strontium stannate (Imma), biaxial ε$_∥$ = -4.5%, (001) plane | DFT-PBEsol | lowest ω$_{opt}$(Γ) (< 0 if imaginary): 104.3 cm^-1 | ⟨ε$_∞$⟩: 4.309 | static refractive index n(0) averaged over directions: 2.076
Cu$_3$Fe (Fm$\bar{3}$m) | MACE-MPA-0 (machine-learned potential) | lowest ω$_{opt}$(Γ) (< 0 if imaginary): 155.4 cm^-1
ordered ZnS$_{0.5}$Se$_{0.5}$ (P3m1) | DFT-PBE | lowest ω$_{opt}$(Γ) (< 0 if imaginary): 59.33 cm^-1 | ⟨ε$_∞$⟩: 6.495
GeSb$_2$S$_4$ (R3m) | r2SCAN+rVV10 | lowest ω$_{opt}$(Γ) (< 0 if imaginary): 40.98 cm^-1
Ti$_3$Sn (Fm$\bar{3}$m) | DFT-PBE | lowest ω$_{opt}$(Γ) (< 0 if imaginary): 152.6 cm^-1
trigonal tellurium | PBE+D3(BJ) | lowest ω$_{opt}$(Γ) (< 0 if imaginary): 82.26 cm^-1
CuAu-ordered copper indium sulfide (P$\bar{4}$m2), -2% [100] uniaxial strain | PET-OMAD-S (machine-learned potential) | lowest ω$_{opt}$(Γ) (< 0 if imaginary): 59.13 cm^-1
Li2VNbO6 (R3) | PET-OMAD-S (machine-learned potential) | lowest ω$_{opt}$(Γ) (< 0 if imaginary): 159.6 cm^-1